Simulation summary

Sc3Hf2N4 (R-3m, No. 166) / PET-OMAD-S (machine-learned potential) / shear modulus (VRH average): 88.25 GPa / isotropic Young's modulus in the Voigt–Reuss–Hill (VRH) scheme: 225.1 GPa / elastic modulus C11: 349.2 GPa / elastic modulus C12: 91.02 GPa / elastic modulus C13: 83.50 GPa / elastic modulus C33: 294.2 GPa
Ba3ZnS4 (R-3c, No. 167) / MACE-MPA-0 (machine-learned potential) / shear modulus (VRH average): 20.63 GPa / isotropic Young's modulus in the Voigt–Reuss–Hill (VRH) scheme: 52.21 GPa / elastic modulus C11: 71.51 GPa / elastic modulus C12: 24.38 GPa / elastic modulus C13: 20.97 GPa / elastic modulus C33: 60.25 GPa
CoNi4Fe3 (I4/mmm, No. 139) / MACE-MPA-0 (machine-learned potential) / shear modulus (VRH average): 94.40 GPa / isotropic Young's modulus in the Voigt–Reuss–Hill (VRH) scheme: 244.0 GPa / ω_max(Γ) of the simulation cell: 265.1 1/cm / Hill-averaged Poisson ratio: 0.292 / longitudinal sound velocity vl (polycrystalline): 6.164 km s⁻¹ / polycrystalline transverse sound velocity: 3.339 km s⁻¹
KHSe (P2_1/m, No. 11), on the lattice of RbHSe / DFT-PBEsol / shear modulus (VRH average): 3.32 GPa / isotropic Young's modulus in the Voigt–Reuss–Hill (VRH) scheme: 8.62 GPa / Hill-averaged Poisson ratio: 0.297 / longitudinal sound velocity vl (polycrystalline): 2.214 km s⁻¹ / polycrystalline transverse sound velocity: 1.190 km s⁻¹
CuPt-ordered In2PAs / GFN1-xTB (tight binding) / shear modulus (VRH average): 19.43 GPa / isotropic Young's modulus in the Voigt–Reuss–Hill (VRH) scheme: 52.63 GPa / total energy with respect to the P3m1 structure: -6.38 meV atom⁻¹ / Hill-averaged Poisson ratio: 0.354 / empirically predicted hardness HV: 2.934 GPa / longitudinal sound velocity vl (polycrystalline): 4.103 km s⁻¹
AlSe2 (P-1) / r2SCAN+D3(BJ) / shear modulus (VRH average): 12.94 GPa / isotropic Young's modulus in the Voigt–Reuss–Hill (VRH) scheme: 32.27 GPa / Hill-averaged Poisson ratio: 0.247
Ga3Al2As4Sb (Cm, No. 8) / PET-OMat-S (machine-learned potential) / shear modulus (VRH average): 36.55 GPa / isotropic Young's modulus in the Voigt–Reuss–Hill (VRH) scheme: 90.73 GPa / Hill-averaged Poisson ratio: 0.241 / empirically predicted hardness HV: 5.519 GPa / longitudinal sound velocity vl (polycrystalline): 4.841 km s⁻¹ / polycrystalline transverse sound velocity: 2.827 km s⁻¹
Cd3Hg3Se5Te (P3m1, No. 156) / SG4 / shear modulus (VRH average): 13.73 GPa / isotropic Young's modulus in the Voigt–Reuss–Hill (VRH) scheme: 37.67 GPa / elastic modulus C11: 72.24 GPa / elastic modulus C12: 40.27 GPa / elastic modulus C13: 34.97 GPa / elastic modulus C33: 76.05 GPa
Cd2Zn3STe4 (R3m, No. 160) / Stillinger-Weber (force field) / shear modulus (VRH average): 21.23 GPa / isotropic Young's modulus in the Voigt–Reuss–Hill (VRH) scheme: 56.09 GPa / elastic modulus C11: 78.63 GPa / elastic modulus C12: 38.04 GPa / elastic modulus C13: 36.49 GPa / elastic modulus C33: 91.98 GPa
Co5Pd2Ni (R3m, No. 160) / PET-OMat-S (machine-learned potential) / shear modulus (VRH average): 87.60 GPa / isotropic Young's modulus in the Voigt–Reuss–Hill (VRH) scheme: 227.0 GPa / elastic modulus C11: 332.7 GPa / elastic modulus C12: 133.0 GPa / elastic modulus C13: 98.68 GPa / elastic modulus C33: 342.7 GPa
FePtBi6 (C2/m, No. 12) / PET-OMat-S (machine-learned potential) / shear modulus (VRH average): 26.87 GPa / isotropic Young's modulus in the Voigt–Reuss–Hill (VRH) scheme: 68.27 GPa / Hill-averaged Poisson ratio: 0.270 / longitudinal sound velocity vl (polycrystalline): 2.821 km s⁻¹ / polycrystalline transverse sound velocity: 1.583 km s⁻¹ / elastic Debye temperature θD: 170.4 K
YCuO3 (Pm-3m, No. 221) / SevenNet-0 (machine-learned potential) / shear modulus (VRH average): 81.86 GPa / isotropic Young's modulus in the Voigt–Reuss–Hill (VRH) scheme: 214.5 GPa / elastic modulus C11: 330.2 GPa / elastic modulus C12: 117.7 GPa / elastic modulus C44: 68.69 GPa / Hill-averaged Poisson ratio: 0.310
NaScTe2 (R-3m, No. 166) / MACE-MPA-0 (machine-learned potential) / shear modulus (VRH average): 19.37 GPa / isotropic Young's modulus in the Voigt–Reuss–Hill (VRH) scheme: 47.73 GPa / elastic modulus C11: 65.85 GPa / elastic modulus C12: 15.88 GPa / elastic modulus C13: 16.29 GPa / elastic modulus C33: 43.10 GPa
Ru4Cu (Immm, No. 71) / PET-OMat-S (machine-learned potential) / shear modulus (VRH average): 124.5 GPa / isotropic Young's modulus in the Voigt–Reuss–Hill (VRH) scheme: 321.0 GPa / Hill-averaged Poisson ratio: 0.289 / longitudinal sound velocity vl (polycrystalline): 6.041 km s⁻¹ / polycrystalline transverse sound velocity: 3.289 km s⁻¹ / elastic Debye temperature θD: 458.7 K
Cd5ZnSe3Te3 (P3m1, No. 156) / Stillinger-Weber (force field) / shear modulus (VRH average): 24.97 GPa / isotropic Young's modulus in the Voigt–Reuss–Hill (VRH) scheme: 64.13 GPa / elastic modulus C11: 82.75 GPa / elastic modulus C12: 33.37 GPa / elastic modulus C13: 30.67 GPa / elastic modulus C33: 90.60 GPa
Pt16ZrBi (C2/m) / GFN1-xTB (tight binding) / shear modulus (VRH average): 17.60 GPa / isotropic Young's modulus in the Voigt–Reuss–Hill (VRH) scheme: 50.99 GPa / Hill-averaged Poisson ratio: 0.449 / longitudinal sound velocity vl (polycrystalline): 3.287 km s⁻¹ / polycrystalline transverse sound velocity: 1.001 km s⁻¹ / elastic Debye temperature θD: 129.6 K
ScSCl (R3m) / rev-vdW-DF2 / shear modulus (VRH average): 6.83 GPa / isotropic Young's modulus in the Voigt–Reuss–Hill (VRH) scheme: 18.37 GPa / elastic modulus C11: 40.67 GPa / elastic modulus C12: 19.95 GPa / elastic modulus C13: 11.23 GPa
ilmenite-type zinc tin trioxide / DFT-PBEsol / shear modulus (VRH average): 46.22 GPa / isotropic Young's modulus in the Voigt–Reuss–Hill (VRH) scheme: 126.7 GPa / elastic modulus C11: 294.0 GPa / elastic modulus C12: 150.3 GPa / elastic modulus C13: 100.2 GPa
C20H8F2Mn2O8S2 (P-1, No. 2) / rVV10 / shear modulus (VRH average): 3.97 GPa / isotropic Young's modulus in the Voigt–Reuss–Hill (VRH) scheme: 10.75 GPa / Hill-averaged Poisson ratio: 0.355
BaFeSb2O6 (R3, No. 146) / DFT-PBEsol / shear modulus (VRH average): 13.71 GPa / isotropic Young's modulus in the Voigt–Reuss–Hill (VRH) scheme: 37.68 GPa / elastic modulus C11: 107.3 GPa / elastic modulus C12: 85.88 GPa / elastic modulus C13: 37.14 GPa / elastic modulus C33: 36.36 GPa
Rb3CrH6 (Fm-3m, No. 225) / DFT-HSE06 / shear modulus (VRH average): 12.45 GPa / isotropic Young's modulus in the Voigt–Reuss–Hill (VRH) scheme: 31.38 GPa / elastic modulus C11: 47.61 GPa / elastic modulus C12: 8.82 GPa / elastic modulus C44: 9.19 GPa / largest local spin magnetic moment μ_spin: 2.415 Bohr magnetons
Mn3Co2Ni7 (Pmmm, No. 47) / MEAM (force field) / shear modulus (VRH average): 72.92 GPa / isotropic Young's modulus in the Voigt–Reuss–Hill (VRH) scheme: 192.6 GPa / Hill-averaged Poisson ratio: 0.321 / longitudinal sound velocity vl (polycrystalline): 5.699 km s⁻¹ / polycrystalline transverse sound velocity: 2.927 km s⁻¹ / elastic Debye temperature θD: 435.2 K
WRuCoAl9 (R3, No. 146) / PET-OMat-S (machine-learned potential) / shear modulus (VRH average): 46.11 GPa / isotropic Young's modulus in the Voigt–Reuss–Hill (VRH) scheme: 124.0 GPa / elastic modulus C11: 177.1 GPa / elastic modulus C12: 115.7 GPa / elastic modulus C13: 88.36 GPa / elastic modulus C33: 270.7 GPa
WMoP2As2 (Cm, No. 8) / PET-OMat-S (machine-learned potential) / shear modulus (VRH average): 101.0 GPa / isotropic Young's modulus in the Voigt–Reuss–Hill (VRH) scheme: 249.2 GPa / Hill-averaged Poisson ratio: 0.234 / longitudinal sound velocity vl (polycrystalline): 5.844 km s⁻¹ / polycrystalline transverse sound velocity: 3.443 km s⁻¹ / elastic Debye temperature θD: 451.1 K
C4Br4S3 (P-1, No. 2) / PET-MAD-S 1.6+D3(BJ) (machine-learned potential) / shear modulus (VRH average): 4.67 GPa / isotropic Young's modulus in the Voigt–Reuss–Hill (VRH) scheme: 12.11 GPa / Hill-averaged Poisson ratio: 0.297
Ba6Pd5O15 (R32, No. 155) / SevenNet-0 (machine-learned potential) / shear modulus (VRH average): 30.56 GPa / isotropic Young's modulus in the Voigt–Reuss–Hill (VRH) scheme: 81.73 GPa / elastic modulus C11: 116.8 GPa / elastic modulus C12: 57.96 GPa / elastic modulus C13: 58.29 GPa / elastic modulus C33: 187.3 GPa
Mn2GaS4 (Fd-3m, No. 227) / MACE-MPA-0 (machine-learned potential) (remark: not the ground state) / shear modulus (VRH average): 28.13 GPa / isotropic Young's modulus in the Voigt–Reuss–Hill (VRH) scheme: 73.63 GPa / elastic modulus C11: 90.72 GPa / elastic modulus C12: 51.01 GPa / elastic modulus C44: 35.52 GPa / Hill-averaged Poisson ratio: 0.309
NaSbO2 (C2/c) / MACE-MPA-0 (machine-learned potential) / shear modulus (VRH average): 19.00 GPa / isotropic Young's modulus in the Voigt–Reuss–Hill (VRH) scheme: 48.65 GPa / Hill-averaged Poisson ratio: 0.280 / longitudinal sound velocity vl (polycrystalline): 3.692 km s⁻¹ / polycrystalline transverse sound velocity: 2.040 km s⁻¹ / elastic Debye temperature θD: 268.2 K
Hg2SSe (I4_1/amd, No. 141) / MACE-MPA-0 (machine-learned potential) / shear modulus (VRH average): 19.18 GPa / isotropic Young's modulus in the Voigt–Reuss–Hill (VRH) scheme: 52.02 GPa / elastic modulus C11: 84.81 GPa / elastic modulus C12: 47.88 GPa / elastic modulus C13: 48.98 GPa / elastic modulus C33: 82.41 GPa
TaWFe2Co8 (P-4m2, No. 115) / MACE-MPA-0 (machine-learned potential) / shear modulus (VRH average): 105.6 GPa / isotropic Young's modulus in the Voigt–Reuss–Hill (VRH) scheme: 277.9 GPa / elastic modulus C11: 398.2 GPa / elastic modulus C12: 167.2 GPa / elastic modulus C13: 190.4 GPa / elastic modulus C33: 375.7 GPa
Ca4MgTe5 (R-3m, No. 166) / PET-OMat-S+D3(BJ) (machine-learned potential) / shear modulus (VRH average): 26.18 GPa / isotropic Young's modulus in the Voigt–Reuss–Hill (VRH) scheme: 65.19 GPa / elastic modulus C11: 74.79 GPa / elastic modulus C12: 24.00 GPa / elastic modulus C13: 29.24 GPa / elastic modulus C33: 68.77 GPa
Ti2TaCu (I4/mmm, No. 139) / PET-OMat-S (machine-learned potential) / shear modulus (VRH average): 58.94 GPa / isotropic Young's modulus in the Voigt–Reuss–Hill (VRH) scheme: 154.4 GPa / elastic modulus C11: 185.3 GPa / elastic modulus C12: 104.3 GPa / elastic modulus C13: 114.6 GPa / elastic modulus C33: 182.8 GPa